Calculated properties

## m-hafnium(IV) oxide, Os replacing Hf, charge 0, spin 1, about C1 symmetry, nucleus: O with 1 Os at 1.98 Å and 2 Hf at 2.07 to 2.09 Å, 1.98 Å from the atom with the most spin
PBEsol on HSE06 geometries results
isotropic hyperfine parameter a for ¹⁷O: -2.05 MHz
¹⁷O dipolar hyperfine coupling T (A∥ = a$_{iso}$ + 2T): -4.15 MHz
e²qQ/h for ¹⁷O: -3.95 MHz
net unpaired spin inside the atomic Voronoi polyhedron: 0.057 electrons